Y3Zn2Al (P4/mmm) was studied in GAM, where its formation energy equals -0.28 eV per atom. Mg6AlSn (#38) was studied in PBEsol, where its volume equals 21.6 Å³ per atom.